Calculated properties

| Compound | Symmetry | Functional | Formation energy per atom [eV per atom] |
|---|---|---|---|
| Na4Al3I13 | #160 | DFT-PBE | -0.9 |
| LiAgS | #67 | DFT-PBEsol | -0.7 |